ZnGa2GeN4 (space group Pc) by r²SCAN => magnetization M 0.00 μB/atom
AgMgGaSe3 (space group Cm) by HSE => calculated direct band gap 1.36 eV
Pb2SnTa4O13 (space group Cm), temperature: 300 by r²SCAN => phonon thermal conductivity along the c axis at 300 K from r2SCAN Boltzmann transport calculations 1.24 W/(m K)
Zr3AlN (space group Cmcm) by r²SCAN => density 5.97 g/cc, energy relative to the most stable decomposition products -44 meV per atom, cohesive energy 6.19 eV/atom, density of states at the Fermi energy 0.51 per eV per atom